HSE06 hybrid DFT predicts that WZr₄TiN₆ (No. 99) (remark: doubtful: it includes the strain energy of another functional's geometry) has a formation energy from the elements of -1.4 eV per atom. r2SCAN meta-GGA gives Hf₂RuZn (No. 225) a formation energy from the elements of -0.4 eV per atom.